Simulation summary

With PW91, we obtain for InAlO3 in Pm-3m a density of states within about 0.2 eV of the Fermi level of 0.268 states/eV per atom.
Calculations on Ag5CdPb2 in Pmm2 with PET-OMAD-S (machine-learned potential) (remark: without LO-TO splitting) yield a top optical phonon of 152 cm⁻¹.